Simulation summary

1. substitutional C at a Si site of the coincidence interface joining Si-terminated NiSi2(111) to Ti-terminated TiN(111), areal solute density 1/0.88 nm⁻², commensurate 7:12 surface cells, θ = 10.9°, ε(TiN) = -2.8%, -2.8%: r2SCAN (remark: not checked against measurements; an idealized interface, with no sites tried inside the TiN) segregation energy from its most stable form, off the lattice sites beside an empty Si site, in bulk NiSi2 (negative if bound) (most stable site) -2.16 eV